Computed values

PET-OMat-S (machine-learned potential) gives InGa2As2Sb [I-4m2] a VRH shear modulus G of 28.84 GPa, an isotropic Young's modulus in the Voigt–Reuss–Hill (VRH) scheme of 72.44 GPa, a single-crystal elastic constant C11 of 92.93 GPa, a single-crystal elastic constant C12 of 19.21 GPa, a single-crystal elastic constant C13 of 36.19 GPa and a single-crystal elastic constant C33 of 75.78 GPa. DFT (PBE) gives Sc3AlN4 [R-3m] a VRH shear modulus G of 145.3 GPa, an isotropic Young's modulus in the Voigt–Reuss–Hill (VRH) scheme of 353.6 GPa, a single-crystal elastic constant C11 of 417.6 GPa, a single-crystal elastic constant C12 of 116.8 GPa and a single-crystal elastic constant C13 of 87.25 GPa. DFT (PBE) gives NaTlF4 [R-3m] a VRH shear modulus G of 24.74 GPa, an isotropic Young's modulus in the Voigt–Reuss–Hill (VRH) scheme of 65.57 GPa, a single-crystal elastic constant C11 of 100.9 GPa, a single-crystal elastic constant C12 of 58.03 GPa and a single-crystal elastic constant C13 of 40.58 GPa. MACE-MPA-0 (machine-learned potential) predicts that CdZnMn4O8 [F222] (remark: doubtful) has a VRH shear modulus G of 45.29 GPa, an isotropic Young's modulus in the Voigt–Reuss–Hill (VRH) scheme of 121.3 GPa, a VRH Poisson's ratio of 0.339, a polycrystalline longitudinal sound velocity of 6.007 km s⁻¹, an aggregate shear-wave velocity VS of 2.966 km s⁻¹ and a Debye temperature ΘD from the average sound velocity of 431.7 K.